First-principles data

r2SCAN+D4 predicts that C6H2F4 (space group P21/c) has a crystal lattice energy of 55.8 kJ/mol and a lattice energy without dispersion correction of 25.1 kJ/mol.